DFT results

1. loss of one H atom from adsorbed CH2CHCH2 to the Rh(100) surface, leaving CH2CHCH* and H*: harmonic transition-state theory on r2SCAN+rVV10//rev-vdW-DF2 (remark: the same calculation in rev-vdW-DF2 missed its lab check on barriers) 200 °C forward rate constant, log10(k/s⁻¹) 10.6, 300 °C forward rate constant, log10(k/s⁻¹) 10.9, 400 °C forward rate constant, log10(k/s⁻¹) 11.2, common logarithm of the rate constant of the back reaction in s⁻¹ per site, at 300 °C and unit coverages 8.2
2. HCHO* → HCO* + H*, Ru(0001), 1.9 chd nm⁻² precoverage, 1.59 nm² cell, chd: 1,3-cyclohexadiene: harmonic transition-state theory on RPBE//rev-vdW-DF2 200 °C forward rate constant, log10(k/s⁻¹) 13.0, 300 °C forward rate constant, log10(k/s⁻¹) 13.1, 400 °C forward rate constant, log10(k/s⁻¹) 13.1